{"compound": "monoclinic BiAl2Ga2Sb3", "space_group": "C2, monoclinic", "method": "PET-MAD-S 1.6 (machine-learned potential)", "transverse sound velocity v_t of the polycrystalline aggregate [km s⁻¹]": 2.234, "elastic-constant Debye temperature T_D [K]": 238.3}
{"compound": "monoclinic PbSn2Si5", "space_group": "Cm, monoclinic", "method": "PBEsol", "transverse sound velocity v_t of the polycrystalline aggregate [km s⁻¹]": 2.814, "elastic-constant Debye temperature T_D [K]": 316.3}
{"compound": "Cd3SbCl3", "space_group": "Pm", "method": "PBEsol", "transverse sound velocity v_t of the polycrystalline aggregate [km s⁻¹]": 1.171, "elastic-constant Debye temperature T_D [K]": 120.8}
{"compound": "InGaAl3N5", "space_group": "R3m", "method": "PBEsol", "transverse sound velocity v_t of the polycrystalline aggregate [km s⁻¹]": 4.435, "elastic-constant Debye temperature T_D [K]": 649.8}
{"compound": "orthorhombic CuNiRhHf", "space_group": "Pmmm, orthorhombic", "method": "PBEsol", "transverse sound velocity v_t of the polycrystalline aggregate [km s⁻¹]": 2.632, "elastic-constant Debye temperature T_D [K]": 367.2}
{"compound": "monoclinic CdZnAs2O7", "space_group": "Cc, monoclinic", "method": "PBEsol", "transverse sound velocity v_t of the polycrystalline aggregate [km s⁻¹]": 2.378, "elastic-constant Debye temperature T_D [K]": 340.8}
{"compound": "monoclinic CrIn2N3", "space_group": "C2/m, monoclinic", "method": "r2SCAN", "transverse sound velocity v_t of the polycrystalline aggregate [km s⁻¹]": 3.954, "elastic-constant Debye temperature T_D [K]": 578.5}
{"compound": "monoclinic BiCd3ClI2", "space_group": "Pm, monoclinic", "method": "HSE12s", "transverse sound velocity v_t of the polycrystalline aggregate [km s⁻¹]": 1.107, "elastic-constant Debye temperature T_D [K]": 107.4}
{"compound": "triclinic CdMg5S2Se4", "space_group": "P1, triclinic", "method": "PBEsol", "transverse sound velocity v_t of the polycrystalline aggregate [km s⁻¹]": 2.175, "elastic-constant Debye temperature T_D [K]": 248.5}
{"compound": "tetragonal Bi4Mg4Rb3K", "space_group": "I4mm, tetragonal", "method": "PBEsol", "transverse sound velocity v_t of the polycrystalline aggregate [km s⁻¹]": 1.591, "elastic-constant Debye temperature T_D [K]": 161.2}
{"compound": "tetragonal Ag3LiY2Ba2", "space_group": "I4mm, tetragonal", "method": "SevenNet-l3i5 (machine-learned potential)", "transverse sound velocity v_t of the polycrystalline aggregate [km s⁻¹]": 1.484, "elastic-constant Debye temperature T_D [K]": 158.7}
{"compound": "monoclinic Zr2HfCa3N6", "space_group": "C2/m, monoclinic", "method": "PET-MAD-S 1.6 (machine-learned potential)", "transverse sound velocity v_t of the polycrystalline aggregate [km s⁻¹]": 4.729, "elastic-constant Debye temperature T_D [K]": 658.1}